DFT results

We ran a learned potential, at 300 K with vibrations, on a structure that the potential relaxed and DFT didn't on Al₄P₈YZn₄ (P3̄m1) and found that its finite-temperature volume V at room temperature (MLIP, vibrations included) is 20.01 Å3/atom.

We ran PBEsol on C₃InTi₄ (R3̄m) and found that its minimum eigenvalue of the electron-phonon resistivity tensor ρ_e-ph at room temperature is 13.84 micro-ohm cm, its electrical resistivity anisotropy ratio (max/min) is 1.95, its ρ_ph(77 K) from Ziman's resistivity formula is 1.24 micro-ohm cm, its phonon-limited TCR at room temperature is 0.46 % per K, its Drude relaxation time at room temperature is 30.5 fs and its Drude plasma frequency ω_p from PBEsol is 3.12 eV.

When yttrium amide (R3c) is calculated with r2SCAN, the net magnetic moment μ is 0.00 Bohr magnetons per atom.

We ran isotropic Eliashberg theory in PBEsol on AuBiNa (F4̄3m) and found that its isotropic Migdal–Eliashberg critical temperature is 0.0 K.

When F₂O₅Sc₂U (P4/mmm) is calculated with HSE06, the computed minimum direct band gap is 3.84 eV.

We ran an independent-particle absorption spectrum (r2SCAN+rVV10, shifted to HSE06's gap) on Br₂Cl₄Si (C2) (gap: HSE06, wavelength: 366, thickness: 500) and found that its computed absorption onset relative to the band gap is 0.00 eV, its difference in optical absorption threshold between polarizations is 4.55 eV, its linear absorption coefficient at a wavelength of 366 nm is 0.74 per μm and its photovoltaic efficiency limit for an absorber thickness of 500 nm is 21.4 %.

We ran r2SCAN on cadmoindite (cadmium indium sulfide) and found that its computed Kane energy at the minimum direct band gap is 0.00 eV and its computed absorption onset relative to the band gap is 0.34 eV.

We ran r2SCAN+rVV10 on Mn₄SSe₃ (P4̄3m) and found that its CBM effective mass is 1.14 m0.